Computed values

F diffusion toward the bulk at the Ni-terminated (100) face of δ-phase Ni2Si, cell axes with b < a < c, weakest-bound atom of 5.7 F/nm² adsorbed (3 per cell), the other adatoms kept on the surface, from the most stable surface site into the most stable site within the top 2.15 Å
functional: rev-vdW-DF2
remark: not checked against measurements; the saddle leads to a state with another adatom moved
overall barrier (without zero-point energy): 3.10 eV
zero-point correction to the barrier: -0.02 eV
rate prefactor (300 °C): 1.9e+12 s⁻¹

the aqueous cleavage of the Si-N bond of Si(NHSiH3)2F-NHSiH3 (a cluster model of silicon nitride) by HF with H3PO4, 3 further explicit waters, etchant at 1 mol/L, its parts already together, associative path
functional: ωB97M-V/SMD//B3LYP-D4
remark: this method missed its lab check; no saddle was found, so a constrained structure stands in for it
Gibbs energy of the first transition state relative to the separated reactants (Si-F forms, 25 °C): 38.8 kJ/mol